Computed values

Q: What does GGA-PBE give for AsLiNiO4 in #82?
A: The net magnetic moment μ is 0.29 μB/atom.

Q: What does GGA-PBE give for Fe3O6Ti in #146 (biaxial ε∥ = +1%, (0001) plane)?
A: The net magnetic moment μ is 0.40 μB/atom.